MgAl2O4 [Fd-3m], spinel, uniaxial-stress tension along [110]
functional: r²SCAN
d(Mg–O) of the most stretched bond at tensile strain ε = 12.5%: 2.049 Å
d(Mg–O) of the most stretched bond at tensile strain ε = 15%: 2.076 Å